DFT results

Formula & Space group & System & Theory & Theoretical largest energy gap near the Fermi level [eV] & Theoretical gap between the highest occupied and lowest unoccupied levels [eV] \\
\hline
Be2CuGaTe4 & I-42m & Zn substituting for Ga, 1 in 4 & PBEsol+D3(BJ) & 0.870 & 0.000 \\